First-principles data

Al(C2H4NO2)(H2O)4²⁺ (aq), octahedral, singlet, ligand bound by 1 O on N and 1 carbonyl O, protonated at amide N; ligand, in any protonation state: acetohydroxamate by ωB97M-V/SMD//B3LYP-D4 with no outer waters => Wiberg bond order from Al to the ligand's O on N 0.48, Wiberg bond order from Al to the ligand's carbonyl O 0.41, min. Al–O(aqua) Wiberg bond order (WBO) 0.35, maximum aluminum–water bond order (Wiberg) 0.36